Simulation summary

GGA-PBE run on MnCoPd2(110) surface (Pmmm, #47), 6.7 Å film finished: E_vac − E_F = 4.67 eV
PBE+D3(BJ) run on rhombohedral SbI3, germanium atom occupying an antimony lattice site (GeSb), under -0.5% of biaxial strain in the (0001) plane, 1 in 8 finished: lattice parameter a = 7.356 Å, c-axis length = 20.43 Å, avg. dopant–NN distance (6 neighbors) = 2.909 Å, relative change in mean atomic volume = -0.674 %
GGA-PBE run on rock-salt PbSe (Fm-3m) finished: lattice parameter a = 6.218 Å, D_calc = 7.906 g/cc, nearest-neighbor distance averaged over all atoms = 3.109 Å, closest atom–atom distance = 3.109 Å [experiment: a = 6.15 Å (300 K), density 8.15 g/cm³ (cubic)]
LDA run on InGaAl2O6 (P1, #1) finished: harmonic average of the effective mass of holes over crystal directions = 4.600 m₀
r2SCAN+D3(BJ) run on beta-GaS (P63/mmc), sheet, 4 layers finished: electron band mass = 0.50 m₀
PET-OMAD-S (machine-learned potential) run on NaAlAsI (Fmmm), (110) surface, 14.7 Å film finished: surface energy σ = 0.33 J m⁻²
LDA run on TiGeO4(001) surface (I41/a, #88), 10.2 Å film finished: conduction band minimum below the vacuum level = 4.90 eV
GGA-PBE run on SnGe2 (P3m1, #156), indium atom occupying a tin lattice site (InSn) (site 2 of 2), 1 in 8 finished: density of states within about 0.4 eV of the Fermi energy = 0.131 states/eV per atom